First-principles data

Sn$_{2}$GeSi$_{9}$ (P3m1), neutral Si vacancy (site 3 of 9), 48 atoms/cell by PBEsol -> mean density of states in a window of roughly ±0.4 eV centred on E$_{F}$ 0.188 states/eV per atom
HfZr$_{4}$Se$_{10}$ (C2/m), Cl dopant on a Se site (site 3 of 5), 1 out of 30 by r2SCAN+D3(BJ) -> a-axis lattice constant 14.01 angstrom, lattice constant b 3.765 angstrom, unit cell dimension c 14.44 angstrom, average bond length at the dopant site (3 nearest neighbors) 2.719 angstrom, volumetric strain based on volume per atom -0.388 %
PdF$_{5}$ (C2/c), neutral F interstitial, 36 atoms/cell by r2SCAN+D3(BJ) -> maximum host-atom displacement 1.323 angstrom
Ru$_{3}$Ir$_{2}$Co (P-3m1), (10-10) face, 4.6 Å thick film by r2SCAN+rVV10 (remark: doubtful: it includes the strain energy of another functional's geometry) -> surface energy γ 3.3 J m⁻²
MgCd$_{4}$Zn$_{3}$S$_{8}$ (P3m1), Sb dopant on a S site (site 5 of 8), 1 out of 24 by TM (remark: doubtful: the moment doesn't fit the electron count, so bands are partly filled on this k-mesh) -> net spin magnetization integrated over the cell 0.748 μB, max. atomic spin moment m$_{s}$ 0.181 μB
KVS2O8 (C2/m), neutral V interstitial, 36-atom cell by r2SCAN+rVV10 -> net spin magnetization integrated over the cell 11 μB, max. atomic spin moment m$_{s}$ 2.397 μB
TiRhCoZn (F-43m), (110) face, 8.3 Å thick film by PBEsol -> mean density of states in a window of roughly ±0.2 eV centred on E$_{F}$ 0.603 states/eV per atom
Bi$_{3}$PS$_{3}$ (P2$_{1}$/m), (010) face, 8.1 Å thick film by HSE06 -> electron affinity 4.1 eV
SrS3, (100) film, about 13 Å thick by LDA -> electron affinity 4.2 eV
Hf$_{2}$TiSe$_{2}$Te$_{4}$ (C2/m), free-standing 2D crystal, 1L nanosheet by vdW-DF3-opt2 -> cleaving energy 0.3 J m⁻²
LaLuGa$_{2}$O$_{6}$ (R32) by HSE06 -> calculated bandgap energy 5.5 eV
CoAg$_{7}$ (Fmmm) by HSE12s -> calculated bandgap energy 0.0 eV
TiZn$_{6}$ (R-3m) by HSE06 -> mean density of states in a window of roughly ±0.2 eV centred on E$_{F}$ 0.370 states/eV per atom
Ti4Ru5Sn (P4/mmm), (110) surface, 6.5 Å film by HISS -> workfunction 4.7 eV
TaNbMoMn (F-43m), (110) face, 11.0 Å thick film by r2SCAN -> workfunction 4.6 eV
V$_{7}$Rh (Im-3m), neutral vanadium vacancy (next to 2 Rh and 6 V), 32 atoms/cell by r2SCAN -> mean density of states in a window of roughly ±0.4 eV centred on E$_{F}$ 1.190 states/eV per atom